Compound; Case; Method; Remark; Result
gas-phase dissociative electron attachment e⁻ + Mo(NtBu)2Cl → Mo(NtBu)2⁻ + Cl; -; PBE0-D3(BJ)//ωB97X-D3(BJ); not checked against measurements; thermodynamic threshold energy at 0 K 3.44 eV
a-In–Ga–Zn–O with cation ratio In:Ga:Zn = 4:1:1; "O atom (bonded to 2 Ga and 1 Zn; 3.31 Å from the defect) at an O vacancy (charge +2; the missing O was bonded to 3 In and 1 Ga; nearest metals Ga at 1.6 Å, In at 2.1 Å, In at 2.5 Å, In at 2.8 Å and In at 3.3 Å)"; LAK on r2SCAN geometries; "such values missed their lab check; a learned potential made the glass"; electric quadrupole coupling constant C_Q of the O-17 nucleus 4.27 MHz
pristine Co(0001); ordered monolayer of the carboxylic acid C13H26O2 (R-COOH → RCOO* + ½ H2, R = dodecyl), molecular coverage 4.76 nm⁻², 1 per periodic cell; rev-vdW-DF2; "this kind of calculation missed its lab check; such changes were mostly too negative"; work function shift ΔΦ on coating -1.61 eV
O⁻ production by DEA to gas-phase SbO2 with SbO as the neutral fragment; -; ωB97M-V//ωB97X-D3(BJ); not checked against measurements; thermodynamic threshold energy at 0 K 1.55 eV